MACE-MPA-0 (machine-learned potential) run on YIn3Al4O12 (R3, #146) finished: ΔH_f = -2.58 eV per atom
PBE run on lithium gallium telluride (R3m, #160) finished: ΔH_f = -0.55 eV per atom
PBE run on LaAl2Ge2 (P-3m1, #164) finished: ΔH_f = -0.47 eV per atom
optB86b-vdW run on alpha-Ta2C (P-3m1) (remark: doubtful: it includes the strain energy of another functional's geometry) finished: ΔH_f = -0.66 eV per atom; vs experiment: formation enthalpy -197.5 kJ/mol (298 K)
PET-OMat-S (machine-learned potential) run on Mg2Hg2ZnTe5 (Cm, #8) finished: ΔH_f = -0.50 eV per atom
PBEsol run on CaY2Te2Se2 (P2/m, #10) finished: ΔH_f = -1.69 eV per atom
SevenNet-0+D3(BJ) (machine-learned potential) run on Bi3SbS2Te4 (Cm, #8), 2D form, thickness 1 layer finished: ΔH_f = -0.22 eV per atom
LDA run on AlIn3PAs3 (Pm, #6) (remark: doubtful: it includes the strain energy of another functional's geometry) finished: ΔH_f = -0.25 eV per atom
SevenNet-0 (machine-learned potential) run on La2LuScO6 (P3m1) finished: ΔH_f = -3.44 eV per atom
PBE+D3(BJ) run on β-GaSe (P63/mmc) finished: ΔH_f = -0.57 eV per atom; vs experiment: GaSe (phase not stated): formation enthalpy -161.2 kJ/mol
r2SCAN+rVV10 run on epsilon-FeSi-type nickel monosilicide (remark: doubtful: it includes the strain energy of another functional's geometry) finished: ΔH_f = -0.39 eV per atom; vs experiment: NiSi (Pnma): formation enthalpy -85.9 kJ/mol
SevenNet-l3i5 (machine-learned potential) run on YRu2Si2 (I4/mmm, #139) finished: ΔH_f = -0.92 eV per atom
PET-OMat-S (machine-learned potential) run on Ba2Ca5 (C2/m, #12) finished: ΔH_f = 0.03 eV per atom
PBEsol run on Ti2NF2Br (Pmmm, #47) finished: ΔH_f = -2.26 eV per atom
PBEsol run on GaAlIn2O6 (Pm, #6) finished: ΔH_f = -1.95 eV per atom
PET-MAD-S 1.6 (machine-learned potential) run on HfSn2Te3Se3, 2D form finished: ΔH_f = -0.56 eV per atom